Calculated properties

interstitial H in a heterostructure of monoclinic HfO2(010) between TiN(001) electrodes carrying 7.5 extra O per square nanometre (3.9 Å into the electrode, measured from interface 2, 9.4×10¹³/cm²) was studied in PBEsol (remark: one site in one model; only metastable here; only its sign was checked against measurements), where its shift of the electron barrier (positive if the effective work function rises) equals -0.03 eV.
Within BEEF-vdW on rev-vdW-DF2 geometries, an ordered monolayer of the thiol C6H6S (R-SH → RS* + ½ H2, R = phenyl) on clean Pd(111) (3.81 molecules per square nanometre, with 2 in the computational cell) (remark: not checked against measurements; r2SCAN+rVV10's magnetism here may be an artefact) is found to have a reaction energy per molecule (from the uncoated surface and the gas, negative if favourable) of -1.17 eV and a work function of the uncoated surface of 5.46 eV.